Calculations on tantalum at the zirconium position in C15 Mo2Zr (1 in 8) with revTPSS (remark: doubtful: it includes the strain energy of another functional's geometry) yield a substitution energy of 0.55 eV.
With PBEsol, we obtain for silver at the zinc position in rhombohedral ZnMgSi2O6 (space group R3) (1 in 4) a substitution energy of 4.04 eV.
With PBE, we obtain for antimony at the tin position in monoclinic SnSi5Ge6 (space group C2) (1 in 4) (remark: doubtful: it includes the strain energy of another functional's geometry) a substitution energy of 0.59 eV.
Calculations on As substituting for Se in TiSnS3Se (space group P3m1) (1 in 4) with PBE+D3(BJ) yield a substitution energy of 1.58 eV.
With r2SCAN, we obtain for indium at the silicon position in β-silicon nitride (1 in 12) (remark: doubtful) a substitution energy of 6.16 eV.
Calculations on indium at the silicon position (next to 4 Si) in cubic Si5C3 (space group P-43m) (1 in 20) with LAK (remark: doubtful: it includes the strain energy of another functional's geometry) yield a substitution energy of 5.06 eV.
With SevenNet-l3i5 (machine-learned potential), we obtain for iron at the nickel position in rhombohedral nickel monoaluminide (NiAl) (space group R-3m) (under +1.6% of biaxial strain in the (0001) plane ({111} on the underlying cubic axes), 1 in 16) a substitution energy of 0.43 eV.
With r²SCAN+D3(BJ), we obtain for selenium at the sulfur position (4-fold site) in monoclinic dicesium trisulfide (Cs2S3) (space group Cc) (1 in 18) (remark: doubtful: it includes the strain energy of another functional's geometry) a substitution energy of 0.12 eV.
With PBEsol, we obtain for a substitutional cobalt dopant in cubic ruthenium (Ru) (space group Fm-3m) (1 in 27) (remark: doubtful: it includes the strain energy of another functional's geometry) a substitution energy of 0.28 eV.
Calculations on titanium at the scandium position (site 3 of 4) in monoclinic InSc4YN6 (space group Cm) (1 in 8) with LDA (remark: doubtful: it includes the strain energy of another functional's geometry) yield a substitution energy of 0.63 eV.
With PET-OMat-S (machine-learned potential), we obtain for Cl substituting for Te in PdTe2 (space group P-3m1) (under +0.8% of biaxial strain in the (0001) plane, 1 in 18) a substitution energy of -0.33 eV.
With PBEsol, we obtain for copper at the magnesium position in trigonal Mg2BaP2 (space group P-3m1) (1 in 12) a substitution energy of 2.05 eV.